First-principles data

According to optB88-vdW, Co10NiCu (P3m1) has a DOS within ~0.4 eV of EF of 1.019 states/eV per atom, a spin polarization around the Fermi energy of -44.82 % and a highest spin moment of any atom of 1.571 μ_B.
At the r²SCAN level, Na substituting for Ca in BaCaMn2O5 (P4/mmm) (1 in 4) (remark: not the ground state) shows a DOS within ~0.4 eV of EF of 0.165 states/eV per atom, a spin polarization around the Fermi energy of 99.61 %, a total spin moment per cell of 31 μ_B and a highest spin moment of any atom of 3.350 μ_B.
According to LDA, a (110) slab of CrAl (Imma, no. 74) (slab thickness = 8.6 Å) (remark: doubtful: it includes the strain energy of another functional's geometry) has a specific surface energy of 2.63 J m⁻².
At the r2SCAN+D3(BJ) level, molybdenum ditelluride (P2_1/m, no. 11) shows a DOS within ~0.4 eV of EF of 0.304 states/eV per atom.
At the GGA-PBEsol level, a tantalum atom occupying an indium lattice site in cubic indium phosphide (F-43m, no. 216) (1/16 substitution) shows a total spin moment per cell of 1.926 μ_B and a highest spin moment of any atom of 0.894 μ_B.
According to r2SCAN+rVV10, a (110) slab of Ca3Mg2Al (P4/mmm, no. 123) (slab thickness = 10.8 Å) has an E_vac − EF of 3.20 eV.
According to MACE-MPA-0 (machine-learned potential), Mg2La3Au3Sn (Amm2) (remark: without LO-TO splitting) has a highest-frequency Γ mode without LO–TO splitting of 224 cm^-1.
At the r2SCAN+rVV10 level, a nitrogen atom occupying an oxygen lattice site (site 2 of 4) in Cs2Li2TiO4 (P-1, no. 2) (1/16 substitution) (remark: doubtful: it includes the strain energy of another functional's geometry) shows a substitution energy of 5.38 eV.
According to r²SCAN, a (110) slab of Fe5Pt4Ni (Pmmm, no. 47) (slab thickness = 4.3 Å) has a DOS within ~0.2 eV of EF of 0.777 states/eV per atom and a highest spin moment of any atom of 3.366 μ_B.
At the GGA-PBEsol level, Cd3PbTa4O14 (R-3m, no. 166) shows an atomic volume of 13.0 Å³/atom.
At the HSE level, the (001) surface of Mg8AuAl2 (Immm) (14.3 Å film) shows a calculated band gap Eg of 0.00 eV.
According to r2SCAN+SOC, a (110) slab of YPtGa4 (Cmcm, no. 63) (slab thickness = 8.1 Å) has an E_vac − EF of 3.85 eV.
At the PBEsol+SOC level, an erbium atom occupying an yttrium lattice site (next to 1 Ga and 7 Zn) in Y4Zn3Ga (R-3m, no. 166) (25% Er substitution) shows a DOS within ~0.4 eV of EF of 1.359 states/eV per atom, a total spin moment per cell of 2.542 μ_B, a highest spin moment of any atom of 2.336 μ_B and a magnitude of the largest atomic orbital magnetic moment of 3.300 μ_B.
At the TM level, a neutral selenium vacancy defect (site 3 of 6) in TiHfTaSe6 (P3m1, no. 156) (36-atom supercell) shows a DOS within ~0.4 eV of EF of 0.486 states/eV per atom.
According to r²SCAN, the (100) surface of MgCu2SiSe4 (I-42m) (8.5 Å film) (remark: doubtful: the cells may differ in a second way, such as a distortion that only some of them made, so their differences needn't come from the stated change) has a conduction band minimum below the vacuum level of 4.36 eV.
According to PET-MAD-S 1.6 (machine-learned potential), Ca3Zn (Pnma, no. 62) has a wavenumber of the lowest-lying optical phonon at the Brillouin zone centre (negative if imaginary) of 47.06 cm^-1.
At the r²SCAN level, neutral antisite zirconium on the copper sublattice in CsCuZrSe3 (Cmcm, no. 63) (36-atom supercell, elemental reference states) shows a formation energy E_f of -0.22 eV.
According to r²SCAN, ZrTa2NbN4 (P4mm, no. 99) has a DOS within ~0.2 eV of EF of 0.403 states/eV per atom.
According to rVV10, a sheet of USeO5 (P21/m) (1 layer) has a conduction band minimum below the vacuum level of 5.29 eV.
At the HSE level, YMo2W2Cu3O12 (C2/m, no. 12) shows a total magnetic moment per atom of 0.23 μB per atom.
At the r²SCAN level, a zinc atom occupying a cobalt lattice site in full-Heusler MnCo2Si (1/16 substitution) shows a DOS within ~0.4 eV of EF of 0.357 states/eV per atom, a spin polarization around the Fermi energy of 45.67 % and a highest spin moment of any atom of 3.222 μ_B.
At the HSE level, a bismuth atom occupying a niobium lattice site in NbRu2Al (Fm-3m, no. 225) (12.5% Bi substitution) shows a DOS within ~0.4 eV of EF of 0.023 states/eV per atom.
At the LDA level, a (010) slab of MoPt2-type WPt2 (slab thickness = 9.9 Å) shows a DOS within ~0.2 eV of EF of 0.850 states/eV per atom.
According to GGA-PBEsol, Pd substituting for Si in K2NiF4-type Ca2SiO4 (I4/mmm) (1 in 5) has a substitution energy of 8.26 eV.